Simulation summary

At the r²SCAN+rVV10 level, Sr(C3HO4N4)2·4H2O in C2/c shows a theoretical density of 2.19 g/cm^3, a formation energy with respect to competing phases of 471 meV/atom and a crystal binding energy relative to isolated atoms of 4.46 eV/atom. According to DFT (r2SCAN), tetragonal KAu3Ge in P4/nmm, #129 has a shear elastic modulus of 20 GPa and a Young's modulus (Y) of 53 GPa. According to DFT (r2SCAN), tetragonal Pd3Ag in I4/mmm, #139 has a compression modulus of 160 GPa. At the HSE06 without spin-orbit coupling, over all directions level, Cu3PSe2S2 in Pmn21 (carriers: electrons) shows an electron effective mass of 0.58 m₀. According to HSE06, as a correction to r²SCAN+rVV10, the (201) orthorhombic LiCdAsO4 surface in Pnma, #62 (remark: about 0.5 eV less on a face of like energy) has a HSE06 ionisation potential (IP) of 7.81 eV and an electron affinity χ of the lowest-energy surface calculated with HSE06 of 3.52 eV. According to DFT (r2SCAN), the (211) tetragonal Nb3B2 surface in P4/mbm, #127 has a surface energy of 3.13 J m⁻². At the DFT (r2SCAN) level, the (001) tetragonal TiWCu surface in P4/nmm, #129 shows a surface energy of 2.14 J m⁻². At the DFT (r2SCAN) level, the (130) tetragonal HfZr4TiSi4 surface in P4/m, #83 shows a surface energy of 2.12 J m⁻².